Simulation summary

When Y$_3$RhO$_7$ (C222$_1$, #20) is calculated with DFT-HSE06, the largest spin moment on one atom is 1.260 μB.

When the (110) surface plane of RuIr$_5$Ga$_4$ (P4/mmm, #123) (8.0 Å film) is calculated with vdW-DF-cx, the density of states within about 0.2 eV of the Fermi level is 0.640 states/eV per atom.